| Formula | System | Theory | Remark | Peak cross-section of the O K-edge absorption (1st of 4 peaks) [Mb] | Peak cross-section of the O K-edge absorption (2nd of 4 peaks) [Mb] | Peak cross-section of the O K-edge absorption (3rd of 4 peaks) [Mb] | Peak cross-section of the O K-edge absorption (4th of 4 peaks) [Mb] |
|---|---|---|---|---|---|---|---|
| amorphous phase of InGaZnO₄ (3 K/ps quench) | O atom (neighbours Zn at 2.02 Å (which has 4 O), In at 2.07 Å (6 O), Zn at 2.10 Å (5 O), In at 2.12 Å (5 O)), defect-free, quenched sample 6, 1 eV broadening, energy scale calibrated to ZnO's measured peak | r²SCAN with half a core hole | not checked against measurements; a learned potential made the glass | 0.88 | 0.67 | 0.93 | 0.67 |